First-principles data

gas-phase reaction Ir(hfac)(CO)2 + H2 → IrH(CO)2 + Hhfac, hfac: hexafluoroacetylacetonato | CCSD(T)//PBE0-D3(BJ) (remark: not checked against measurements) | enthalpy change of the reaction at 298 K: 194.0 kJ/mol
cubic Pt (Fm-3m, No. 225), in shear on (111) along [11-2], other stresses relaxed | PBEsol (remark: the same calculation in r2SCAN missed its lab check; sensitive to the electronic smearing) | theoretical shear strength at the first true-stress peak: 1.78 GPa
initially bare Al(100), after adsorbing 3.1 Cl per nm², removal of one surface atom as AlCl3(g), 1.27 nm² cell | RPBE//r2SCAN+rVV10 (remark: not checked against measurements; a rebuilt layer, which a real surface needn't reach; an upper bound) | lowest removal energy found among the sites, with any ligands supplied by the surface: 0.72 eV
the gas-phase ion-pair formation e⁻ + AlMe2(NSi2H6) → AlMe2⁺ + NSi2H6⁻ + e⁻ | ωB97M-V//ωB97X-D3(BJ) (remark: not checked against measurements) | E$_{th}$ (thermochemical, 0 K): 8.06 eV
dissociation of adsorbed MoBr$_{4}$ into adsorbed MoBr$_{3}$ and Br on N-precovered Mo(110) (8.0 N atoms per nm²), 1.12 nm² cell | r2SCAN+rVV10//rev-vdW-DF2 (remark: the same calculation in rev-vdW-DF2 missed its lab check on clean surfaces' barriers; the layer rearranges into a higher form than its reference, and a lower one may exist; an adsorbed state may be short-lived; it may split as it lands; the saddle has no imaginary mode on a rigid slab) | intrinsic activation energy of the surface step, from the adsorbed reactant: 0.53 eV
gas-phase fragmentation CH$_{2}$(SiCl$_{3}$)$_{2}$⁺ → SiCl$_{3}$CH$_{2}$SiCl$_{2}$⁺ + Cl with rearrangement of the fragment ion, parent molecule: bis(trichlorosilyl)methane | ωB97M-V//ωB97X-D3(BJ) (remark: not checked against measurements) | energy of dissociation at 0 K: 0.83 eV
3C-SiC, zirconium atom occupying a carbon lattice site, neutral, Zr relaxed off the site, like an interstitial beside a vacancy, 1e20 defects/cm³ | HSE06 (partly with r2SCAN force constants) + T-matrix and Boltzmann transport (remark: the same calculation in r2SCAN missed its lab check; may not be converged in the phonon mesh; from a small supercell, whose images affect the defect strongly) | phononic thermal conductivity k$_{ph}$ at 200 K: 196 W/(m K) | phononic thermal conductivity k$_{ph}$ at 400 K: 128 W/(m K) | phononic thermal conductivity k$_{ph}$ at 600 K: 98.3 W/(m K)
Al(N(CH3)2)(iPr-amd) adsorbed on Al/Co-terminated CoAl(110), iPr-amd: N,N'-diisopropylacetamidinate | rev-vdW-DF2 | total net Bader charge summed over the adsorbate atoms: 0.39 e | adsorbate-induced work function change, one adsorbate per 1.6 nm²: -1.17 eV | wavenumber of the stiffest harmonic adsorbate mode: 3076 cm⁻¹
anion dissociation (VH$_{2}$⁻ → VH⁻ + H, gas phase) | ωB97M-V//ωB97X-D3(BJ) (remark: not checked against measurements) | energy of dissociation at 0 K: 2.68 eV
a-Ga$_{2}$O$_{3}$, Ga atom (bonded to 4 O at 1.79 to 1.88 Å), defect-free, quenched sample 2 | r²SCAN (remark: such values missed their lab check; a learned potential made the glass) | ⁷¹Ga NMR quadrupolar coupling parameter C_Q: 37.2 MHz | electric field gradient asymmetry parameter: 0.42
CH$_{3}$C(O)CHC(O)CH$_{2}$O on Cu(111) | optB88-vdW//rev-vdW-DF2 (remark: the same calculation in rev-vdW-DF2 missed its lab check) | formation energy w.r.t. CH$_{4}$(g) + H$_{2}$O(g) + H$_{2}$(g): 5.91 eV
gas-phase dissociation NMe2Pr⁺ → nPr + NMe2⁺, parent molecule: N,N-dimethylpropylamine | ωB97M-V//ωB97X-D3(BJ) (remark: not checked against measurements; a ground state's spin is unsure; the ion is taken intact, though it has a lower isomer) | energy of dissociation at 0 K: 4.55 eV
InGaZnO$_{4}$ in a low-density amorphous state at 5.24 g/cm³, mean spectrum of 8 random O atoms, defect-free, quenched sample 3, 1 eV broadening, energy scale calibrated to ZnO's measured peak | LAK with a full core hole on r2SCAN geometries (remark: such values missed their lab check; a learned potential made the glass) | O K-edge absorption onset at a cross section of 0.25 Mb: 531.91 eV | centroid energy of the O K-edge absorption spectrum between 528 and 548 eV: 538.44 eV | O K-edge XAS peak position (1st of 2 peaks): 533.8 eV | O K-edge XAS peak position (peak 2 of 2): 535.9 eV
Ge(100)-(2×1):H,OH (one of each per dimer, OH at the same end of every dimer in a row), band of the symmetric N-C stretch of CH3 bonded to N (mixed with the rock of CH3 bonded to N; 3 modes per cell) at the reacting site after the step O-H* + Hf(NMe2)4 → O-Hf(NMe2)3* + HNMe2, 1.3 nm² cell | rev-vdW-DF2 (remark: not checked against measurements; the product may have lower forms) | infrared band strength per cell for out-of-plane polarisation: 7.6 km/mol
In-Ga-Zn oxide (amorphous, 5:1:3 metal atomic ratio), In atom (bonded to 5 O; to 6 O without the defect; 2.47 Å from the defect) at an O vacancy (charge +2; the missing O was bonded to 2 In and 1 Zn; nearest metals Zn at 2.0 Å, In at 2.4 Å, In at 2.5 Å, In at 3.4 Å and In at 3.5 Å) | LAK on r2SCAN geometries (remark: such values missed their lab check, which had only other elements; a learned potential made the glass) | ¹¹⁵In C_Q: 298 MHz
alpha-quartz SiO$_{2}$, pair made of an interstitial copper atom and a carbon atom occupying a silicon lattice site, charge 0, spin 1/2, about C2 symmetry | HSE06 | total spin-up minus spin-down population of the C atoms: 0.16 electrons | total spin-up minus spin-down population of the Cu atoms: 0.64 electrons | total spin-up minus spin-down population of the O atoms: 0.19 electrons | total spin-up minus spin-down population of the Si atoms: 0.01 electrons